DFT results

| compound | case | method | remark | Hf 4f7/2 BE (vs. E_vac of the adsorbate-free surface, one-point calibration to experiment) [eV] |
|---|---|---|---|---|
| fluorinated monoclinic HfO2(-111), with 18.3 F per nm² | surface Hf atom (bonded to 3 O and 4 F, and to O of the adsorbate; 2.1 Å below the adsorbate-free surface's top heavy atom) beside intact adsorbed acetone, coverage 0.76 per nm² | r2SCAN ΔSCF on r2SCAN+rVV10 geometries | its lab check passed, but had no case like this; the surface is metastable, as it has a lower form; its calibration, in a metal, may not carry over; a bond of the surface opens; less sure for a transition metal in a compound | 24.78 |